Simulation summary

InGaZnO4 in the amorphous phase, O atom (bonded to 1 In, 1 Ga and 2 Zn; 3.17 Å from the defect) at an O vacancy (charge +2; the missing O was bonded to 2 In, 1 Ga and 1 Zn; nearest metals Zn at 2.5 Å, In at 2.5 Å, Ga at 2.7 Å, In at 2.8 Å and Zn at 3.1 Å)
functional: HSE06 on r²SCAN geometries
remark: such values missed their lab check; a learned potential made the glass
C_Q (e²qQ/h) of ¹⁷O: 3.46 MHz